Computed values

## monoclinic hafnium oxide (No. 14), pair made of a Sr dopant on a Hf site and a Ta dopant on a Hf site, charge -2, spin 1/2, about C1 symmetry, nucleus: Hf with 7 O at 2.07 to 2.26 Å, 3.41 Å from the atom with the most spin
r2SCAN on HSE06 geometries results
remark: hardly checked against measurements for such a metal; the isotropic part lacks core polarization
isotropic hyperfine coupling constant of ¹⁷⁷Hf: 7.50 MHz
¹⁷⁷Hf anisotropic hyperfine parameter b (A∥ = a + 2b): 0.39 MHz

## Ni(tmeda)Cl2* + AlH3* → Ni(tmeda)Cl* + AlH3Cl* on the Al-terminated Ni2Al3(10-11) surface, tmeda: tetramethylethylenediamine
harmonic transition-state theory on r2SCAN+rVV10//rev-vdW-DF2 results
remark: the same calculation in rev-vdW-DF2 missed its lab check on barriers; an earlier saddle may be higher
base-10 logarithm of the per-site forward rate constant in s⁻¹ at 200 °C and unit coverages: 5.1
base-10 logarithm of the per-site forward rate constant in s⁻¹ at 300 °C and unit coverages: 6.5
base-10 logarithm of the per-site forward rate constant in s⁻¹ at 400 °C and unit coverages: 7.4
log10(k_rev/s⁻¹) at 300 °C, per site at unit coverages: 2.1

## the gas-phase oxidative addition Ru(CH3)Cp(CO) + H2O → RuH(CH3)Cp(OH)(CO)
PW6B95-D3(BJ)//ωB97X-D3(BJ) results
remark: the same calculation in ωB97M-V missed its lab check on activation energies
enthalpy of the singlet transition state relative to the separated reactants at 298 K: 46.0 kJ/mol

## cleavage by F⁻ with NH4⁺ of the Si–N bond of Si(OSiH3)(NH2)2–NHSiH3, a silicon oxynitride cluster, in aqueous medium, 3 more waters included explicitly, 1 mol dm⁻³ etchant with its components already associated, proceeds associatively
ωB97M-V/C-PCM//B3LYP-D4 results
remark: this method missed its lab check; the change with temperature is unreliable; probably overstates the barrier, as another protonated group would leave first; ωB97M-V's Si-N barriers are far below those from measured etch rates
log10 of the per-bond transition state theory rate in s⁻¹ at 80 °C with 1 M preformed etchant complex: 3.1